DFT results

Compound	System	Theory	Remark	Result
alpha-Al₂O₃	complex of a hydrogen interstitial defect and a gallium-for-aluminum substitution, spin-polarized, total moment 1 μB at charge state -2 and 0 μB at charge state -3, not the lowest-energy structure but a metastable one at charge state -3	DD-r²SCAN	the pair isn't bound at some charges; such barriers missed their lab check, and real ones can be far lower	electron capture barrier E_b (classical, CCD, initial charge state q = -2) 0.08 eV; Marcus electron-capture barrier, q = -2 0.08 eV
one adsorbed P atom on the bare (100) surface of ZrN	-	rev-vdW-DF2	the same calculation in r2SCAN+rVV10 missed its lab check on barriers; the program warned about an electronic state	adatom migration barrier for hopping in the most favorable direction 1.378 eV
bare β-Si₃N₄ (0001) surface	C atom (bonded to 3 H and C; 3.3 Å above the adsorbate-free surface's top heavy atom; one of 5 alike) of intact adsorbed SiH2(NHtBu)2, θ = 0.67 nm⁻²	r²SCAN on r²SCAN+rVV10 geometries	the surface is metastable, as it has a lower form; partly dissociated, with a bond stretched by over 18%; at best metastable, as a reacted form is lower	C Bader charge (ground state) -0.01 e; atoms-in-molecules (AIM) charge on C with the core vacancy present and its charge counted -1.10 e; adsorbate Bader electron gain in the core-hole state (overstates charge transfer) 0.13; spread of initial-state C 1s binding-energy shifts over like sites (maximum minus minimum) 0.26 eV
Al(N(CH3)2)3 adsorbed on Al/Sc-terminated Al3Sc(111) precovered with 7.9 Br per nm²	lateral cell area: 2.03 nm²	rev-vdW-DF2	-	net charge of the adsorbed species by Bader analysis 0.10 e; work function change upon adsorption, ΔΦ -0.25 eV; highest unscaled harmonic adsorbate frequency ω_max 3008 cm⁻¹